First-principles data

ZrPtGe2 (#31) | PBE | lattice constant a: 4.111 Å | lattice constant b: 6.270 Å | lattice constant c: 5.605 Å | density: 9.922 g/cm³ | mean distance to the nearest neighbour: 2.614 Å | shortest distance between two atoms: 2.556 Å
NbWS2Se2 (#156), neutral S vacancy (VS) (next to 3 Nb), 24-atom cell | PBE+D3(BJ) | density of states within about 0.4 eV of the Fermi level: 0.304 states/eV per atom